Calculated properties

Task: estimate the MACE-MPA-0 (machine-learned potential) result for arsenic replacing tellurium (As_Te) (site 1 of 2) in Zr3SSe3Te2 [P3m1] (1 in 8) (remark: doubtful: it includes the strain energy of another functional's geometry).
Answer: substitution energy 1.08 eV

Task: estimate the optB88-vdW result for calcium replacing palladium (Ca_Pd) in cubic PdSe2 (1 in 16).
Answer: substitution energy -2.73 eV

Task: estimate the PET-OMat-S (machine-learned potential) result for iron replacing germanium (Fe_Ge) (3-fold site) in ZrGe2N4 [R3m] (1 in 8).
Answer: substitution energy 1.36 eV

Task: estimate the rVV10 result for mercury replacing indium (Hg_In) in Ca2Au3InAl4 [P-4m2] (1 in 4) (remark: doubtful: it includes the strain energy of another functional's geometry).
Answer: substitution energy 0.07 eV

Q: What does PBEsol give for germanium replacing gallium (Ge_Ga) in Hf2GaC [R3m] (1 in 7) (remark: doubtful)?
A: The substitution energy is -0.39 eV.

Q: What does PET-OMat-S (machine-learned potential) give for molybdenum replacing platinum (Mo_Pt) in Cr3Si-type Nb3Pt (1 in 8)?
A: The substitution energy is 1.69 eV.

Task: estimate the r2SCAN+rVV10 result for Mg substituting for Co in Heusler FeCo2Ge [Fm-3m] (1 in 16) (remark: doubtful: it includes the strain energy of another functional's geometry).
Answer: substitution energy 1.85 eV

Q: What does r2SCAN+SOC give for Br substituting for P in wurtzite GaP [P63mc] (1 in 18) (remark: doubtful: it includes the strain energy of another functional's geometry)?
A: The substitution energy is 2.63 eV.

Q: What does GAM give for selenium replacing sulfur (Se_S) in Ag2HgGeS4 [I-42m] (1 in 16) (remark: doubtful: it includes the strain energy of another functional's geometry)?
A: The substitution energy is 0.11 eV.

Q: What does PBEsol give for cadmium replacing palladium (Cd_Pd) in PdNi2Sn [P4/mmm] (1 in 8)?
A: The substitution energy is 1.00 eV.

Q: What does SCAN give for lanthanum replacing scandium (La_Sc) (13-fold site) in Sc5P4O [I4] (1 in 15) (remark: doubtful: it includes the strain energy of another functional's geometry)?
A: The substitution energy is 0.62 eV.

Task: estimate the PET-OMat-S+D3(BJ) (machine-learned potential) result for As substituting for S in CsLiFeS2 [Cmme] (1 in 12).
Answer: substitution energy 1.90 eV

Task: estimate the PBEsol result for cobalt replacing iron (Co_Fe) in LiSr2Fe2N3 [C2/c] (1 in 8).
Answer: substitution energy 0.27 eV

Task: estimate the r2SCAN result for tantalum replacing tungsten (Ta_W) in WCrCo2 [P4/mmm] (1 in 8).
Answer: substitution energy -0.38 eV

Task: estimate the r2SCAN+D3(BJ) result for iridium replacing rhodium (Ir_Rh) (13-fold site) in YSc2Rh3 [P4/mmm] (1 in 12).
Answer: substitution energy -0.10 eV

Q: What does r2SCAN give for silicon replacing germanium (Si_Ge) in Ag2GeTe3 [Cc] (1 in 6)?
A: The substitution energy is -0.06 eV.